{"formula": "gas-phase ion-pair formation e⁻ + SbMe2(OiPr) → SbMe2⁻ + OiPr⁺ (rearranged) + e⁻", "xc": "PBE0-D3(BJ)//ωB97X-D3(BJ)", "remark": "not checked against measurements", "thermodynamic energy threshold E_thr at 0 K [eV]": 7.75}
{"formula": "gas-phase channel e⁻ + NbCl5·C4H8O → NbCl5 + C4H8O•⁺ + 2 e⁻", "case": "thf: tetrahydrofuran", "xc": "B2GP-PLYP-D3(BJ)//ωB97X-D3(BJ)", "remark": "not checked against measurements", "thermodynamic energy threshold E_thr at 0 K [eV]": 10.41}
{"formula": "gas-phase ion-pair formation e⁻ + TeCl(OSiMe3) → Te(OSiMe3)⁺ + Cl⁻ + e⁻", "xc": "r2SCAN-D4//ωB97X-D3(BJ)", "remark": "not checked against measurements", "thermodynamic energy threshold E_thr at 0 K [eV]": 6.93}
{"formula": "gas-phase dissociative ionization e⁻ + CrCp(NH2) → Cr(NH2)⁺ + Cp + 2 e⁻", "xc": "r2SCAN-D4//ωB97X-D3(BJ)", "remark": "not checked against measurements", "thermodynamic energy threshold E_thr at 0 K [eV]": 10.33}
{"formula": "gas-phase dissociative electron attachment e⁻ + LaCp2(SiH3) → LaCp(SiH3)⁻ + Cp", "xc": "ωB97M-V//ωB97X-D3(BJ)", "remark": "not checked against measurements; a ground state's spin is unsure; spin-contaminated", "thermodynamic energy threshold E_thr at 0 K [eV]": 3.75}
{"formula": "gas-phase dissociative electron attachment e⁻ + WCl5(NHtBu) → WCl5 + NHtBu⁻", "xc": "ωB97M-V//ωB97X-D3(BJ)", "remark": "not checked against measurements", "thermodynamic energy threshold E_thr at 0 K [eV]": 1.26}
{"formula": "gas-phase dissociative electron attachment e⁻ + La(NMe2)2(OH) → La(NMe2)(OH) + NMe2⁻", "xc": "r2SCAN-D4//ωB97X-D3(BJ)", "remark": "not checked against measurements", "thermodynamic energy threshold E_thr at 0 K [eV]": 2.69}
{"formula": "gas-phase dissociative ionization e⁻ + GeCl3(NMe2) → GeCl3 + NMe2⁺ (rearranged) + 2 e⁻", "xc": "r2SCAN-D4//ωB97X-D3(BJ)", "remark": "not checked against measurements", "thermodynamic energy threshold E_thr at 0 K [eV]": 8.74}
{"formula": "gas-phase dissociative electron attachment e⁻ + CrO2(OH)(OtBu) → CrO2(OH)⁻ + OtBu", "xc": "PBE0-D3(BJ)//ωB97X-D3(BJ)", "remark": "not checked against measurements; the double hybrid and the other functionals disagree", "thermodynamic energy threshold E_thr at 0 K [eV]": 0.33}
{"formula": "gas-phase dissociative electron attachment e⁻ + MgCp(iPr) → Mg(iPr) + Cp⁻", "xc": "ωB97M-V//ωB97X-D3(BJ)", "remark": "not checked against measurements", "thermodynamic energy threshold E_thr at 0 K [eV]": 1.81}
{"formula": "the gas-phase ion-pair formation e⁻ + Fe(C6H6)(C4H6) → Fe(C4H6)⁻ + C6H6⁺ + e⁻", "case": "ligand: butadiene", "xc": "PBE0-D3(BJ)//ωB97X-D3(BJ)", "remark": "not checked against measurements; the double hybrid and the other functionals disagree; a ground state's spin is unsure", "thermodynamic energy threshold E_thr at 0 K [eV]": 9.99}
{"formula": "gas-phase dissociative electron attachment e⁻ + Pd(OH)(dmap) → Pd(dmap) + OH⁻", "case": "dmap: 1-dimethylamino-2-propoxo", "xc": "PBE0-D3(BJ)//ωB97X-D3(BJ)", "remark": "not checked against measurements", "thermodynamic energy threshold E_thr at 0 K [eV]": 1.28}